Calculated properties

Within r²SCAN+rVV10, the band of the symmetric C-H stretch of CH3 bonded to N (2 modes per cell) at the reacting site before the step O-Hf(C5H5)(NMe2)(OH)* + H2O → O-Hf(C5H5)(OH)2* + HNMe2 (earlier: HfCp(NMe2)3 binds at O-H and loses NMe2 as HNMe2, then H2O replaces the grafted group's NMe2 with OH, releasing HNMe2) on (101) surface of α-cristobalite SiO2 with 4.9 Q³ silanols/nm² (in-plane cell area of 1.6 nm²) (remark: not checked against measurements) is found to have an IR band intensity per simulation cell (electric field along the surface normal) of 73 km/mol. The band of the bend of OH bonded to two Zn (one mode per cell) at the reacting site before the step O-H* + TiCl4 → O-TiCl3* + HCl on amorphous InGaZnO4 with 6.9 OH/nm² (in-plane cell area of 1.2 nm²) was studied in GGA-PBEsol (remark: not checked against measurements; one small patch, and a learned potential made the glass), where its IR band intensity per simulation cell (electric field along the surface normal) equals 0.1 km/mol.